Calculated properties

At the PBEsol ΔSCF on HSE06 geometries level, a Hf atom (bonded to 7 O at 2.04 to 2.43 Å; 2.5 Å from the defect's centre; 0.7 Å into the monoclinic HfO2 from the interface) at interstitial H (charge +1; 0.4 Å into the amorphous SiO2 from the interface) in a stack of monoclinic HfO2(001) on amorphous SiO2 (remark: atoms' shifts narrowly missed their lab check; one small model of the interface; the frozen core made Hf's shifts 21% too large in test molecules) shows a core-level Hf 4f binding-energy shift (relative to the mean line inside the monoclinic HfO2 without the defect) of 0.81 eV, an initial-state part of the Hf 4f shift (relative to the mean line inside the monoclinic HfO2 without the defect) of 0.67 eV and a final-state (screening) part of the Hf 4f shift (relative to the mean line inside the monoclinic HfO2 without the defect) of 0.14 eV.